Q: What does r2SCAN on HSE06 geometries give for the N$_{\mathrm{C}}$–P$_{\mathrm{C}}$ center in 4H-silicon carbide (4H polytype, charge +1, spin 1/2, on the hexagonal site of C and the hexagonal site of C, about C1 symmetry, nucleus: Si with 3 C at 1.86 to 1.87 Å and 1 N at 1.88 Å, 3.14 Å from the atom with the most spin) (remark: sensitive to the k-mesh; rough, as it's sensitive to the k-mesh; the isotropic part lacks core polarization)?
A: The ²⁹Si isotropic hf coupling (A$_{xx}$ + A$_{yy}$ + A$_{zz}$)/3 is -24.0 MHz and the ²⁹Si dipolar hyperfine coupling T (A∥ = a$_{iso}$ + 2T) is -2.40 MHz.

Q: What does HSE06 hybrid DFT give for the Zn$_{\mathrm{Si}}$–O$_{\mathrm{i}}$ center in diamond cubic silicon (charge -1, spin 1/2, about Cs symmetry, nucleus: Si with 4 Si at 2.36 to 2.37 Å, 3.87 Å from the atom with the most spin, mean of 2 alike) (remark: the isotropic part lacks core polarization)?
A: The ²⁹Si isotropic hf coupling (A$_{xx}$ + A$_{yy}$ + A$_{zz}$)/3 is -21.5 MHz and the ²⁹Si dipolar hyperfine coupling T (A∥ = a$_{iso}$ + 2T) is -3.30 MHz.

Task: estimate the DD-PBE0 on HSE06 geometries result for the Sn$_{\mathrm{Si}}$ defect in β-silicon nitride [P6$_3$/m, #176] (charge -1, spin 1/2, about Cs symmetry, nucleus: Si with 4 N at 1.68 to 1.76 Å, 3.07 Å from the atom with the most spin, mean of 2 alike) (remark: this charge is never the stable one; the isotropic part lacks core polarization).
Answer: ²⁹Si isotropic hf coupling (A$_{xx}$ + A$_{yy}$ + A$_{zz}$)/3 7.33 MHz and ²⁹Si dipolar hyperfine coupling T (A∥ = a$_{iso}$ + 2T) -0.47 MHz

Task: estimate the r2SCAN on HSE06 geometries result for vanadium at the silicon position in alpha-quartz silica (charge -1, spin 1, about C2 symmetry, nucleus: Si with 4 O at 1.58 to 1.63 Å, 3.16 Å from the atom with the most spin, mean of 2 alike, the higher in isotropic coupling's size of 2 such) (remark: the isotropic part lacks core polarization).
Answer: ²⁹Si isotropic hf coupling (A$_{xx}$ + A$_{yy}$ + A$_{zz}$)/3 -7.56 MHz and ²⁹Si dipolar hyperfine coupling T (A∥ = a$_{iso}$ + 2T) -0.78 MHz